First-principles data

* bare Ir(111), F atom (bonded to Ir of the surface; one of 2 alike) of reacted NF3 (split into FN (on Ir) and 2 × F (on Ir)), coverage 0.98 per nm²: r2SCAN+rVV10 (remark: other products may be lower) adsorbate–surface F–Ir bond length 1.95 Å, perpendicular height above the outermost heavy atom of the adsorbate-free substrate 2.0 Å